* MgTiO3(0001) (ilmenite type)–Rh(001) interface: r²SCAN+rVV10 with HSE06 band edges n-type Schottky barrier height 1.85 eV
* film of cubic ZrIr3(110) on cubic SrTiO3(100), lattice match 4: r²SCAN+rVV10 with HSE06 band edges (remark: this method failed a lab check: a barrier's change between two metals on one substrate) n-type Schottky barrier height 0.440 eV, p-type Schottky barrier height 2.90 eV
* film of tetragonal Nb5Se4(110) on cubic ZrO2(110): r²SCAN+rVV10 with HSE06 band edges (remark: this method failed a lab check: a barrier's change between two metals on one substrate) n-type Schottky barrier height 1.12 eV, p-type Schottky barrier height 3.88 eV
* film of Eu on GaAs(110): r²SCAN with HSE06 band edges (remark: this method failed a lab check: a barrier's change between two contacts on one III–V crystal; this method failed a lab check: a barrier's change between two nitrides or other such compounds on Si or Ge) n-type Schottky barrier height 0.427 eV, p-type Schottky barrier height 0.798 eV
* film of monoclinic Ni3Sn4(001) on cubic GeTe(100): r²SCAN+rVV10 with HSE06 band edges (remark: this method failed a lab check: a barrier's change between two metals on one substrate) n-type Schottky barrier height 0.291 eV, p-type Schottky barrier height -0.00985 eV
* TiAl on ZnTe(110): r²SCAN with HSE06 band edges (remark: this method failed a lab check: a barrier's change between two contacts on one III–V crystal; this method failed a lab check: a barrier's change between two nitrides or other such compounds on Si or Ge) n-type Schottky barrier height 1.10 eV, p-type Schottky barrier height 0.864 eV
* film of cubic LaRu2(100) on tetragonal BaO2(001): r²SCAN+rVV10 with HSE06 band edges (remark: this method failed a lab check: a barrier's change between two metals on one substrate) n-type Schottky barrier height 1.18 eV, p-type Schottky barrier height 2.68 eV
* film of cubic Ag(110) on tetragonal InGaP2(112) [zincblende (110)], lattice match 2: r²SCAN+rVV10 with HSE06 band edges (remark: this method failed a lab check: a barrier's change between two metals on one substrate) n-type Schottky barrier height 0.950 eV, p-type Schottky barrier height 0.831 eV